DFT results

According to DFT (PBEsol), interstitial F at the coincidence interface of tetragonal MoSi2(110) with N-terminated wurtzite AlN(000-1) (one solute atom per 0.71 nm², matched at 4:9 surface cells, rotated by 0.1°, AlN strained by -2.8% and -3.1%) (remark: not checked against measurements; an idealized interface, with no sites tried inside the AlN) has a segregation energy from an interstitial site in bulk MoSi2 (negative if bound) (most stable site) of -5.57 eV.